Computed values

## orthorhombic Pd13Ni3 (Amm2)
HSE06 results
theoretical bandgap energy: 0.00 eV

## monoclinic Mg5CaS6 (C2/m)
r2SCAN results
stiffness matrix element C11: 146 GPa
stiffness matrix element C12: 41.0 GPa
stiffness matrix element C13: 40.1 GPa
stiffness matrix element C22: 144 GPa
stiffness matrix element C23: 39.5 GPa
stiffness matrix element C33: 147 GPa